Task: estimate the HSE06 result for MnPtGe [P63/mmc].
Answer: DOS near EF (about ±0.2 eV) 0.268 states/eV per atom, degree of spin polarisation around EF 2.59 % and highest spin magnetic moment among all atomic sites 4.249 μ_B

Q: What does MS0 give for Nb3CrAl2C2 [P3m1]?
A: The DOS near EF (about ±0.2 eV) is 0.373 states/eV per atom.

Q: What does r2SCAN give for SnCd3Se4 [I4/mmm]?
A: The DOS near EF (about ±0.2 eV) is 0.130 states/eV per atom.

Q: What does HSE06 give for HfNi3 [Pmmn] (on the lattice of NbNi3)?
A: The DOS near EF (about ±0.2 eV) is 0.297 states/eV per atom.

Q: What does r²SCAN+SOC give for AuPb [P6_3/mmc] (lattice fixed to that of AuSn)?
A: The DOS near EF (about ±0.2 eV) is 0.303 states/eV per atom and the avg. Fermi velocity vF is 11.46 10⁵ m/s.

Q: What does WC give for Cu5S [C2/m]?
A: The DOS near EF (about ±0.2 eV) is 0.333 states/eV per atom.

Task: estimate the r2SCAN result for Co4Ga [I4/m] (-3.6% biaxial strain in the (001) plane, other dimensions held).
Answer: DOS near EF (about ±0.2 eV) 0.677 states/eV per atom, degree of spin polarisation around EF -55.68 % and highest spin magnetic moment among all atomic sites 1.702 μ_B

Task: estimate the LDA result for W2N3 [P63/mmc] (+1.2% uniaxial strain along [0001]).
Answer: DOS near EF (about ±0.2 eV) 0.425 states/eV per atom

Q: What does OFR2 give for BaSrCaFeO6 [F-43m]?
A: The DOS near EF (about ±0.2 eV) is 0.362 states/eV per atom, the degree of spin polarisation around EF is -99.29 % and the highest spin magnetic moment among all atomic sites is 2.257 μ_B.

Q: What does HSE06 give for Zr3HfCN3 [P4/mmm]?
A: The DOS near EF (about ±0.2 eV) is 0.230 states/eV per atom.

Q: What does mBEEF give for V3WC4 [P4/mmm]?
A: The DOS near EF (about ±0.2 eV) is 0.516 states/eV per atom.

Q: What does rev-vdW-DF2 give for W2ReS4Se2 [Cm] (at 1 GPa)?
A: The DOS near EF (about ±0.2 eV) is 0.453 states/eV per atom.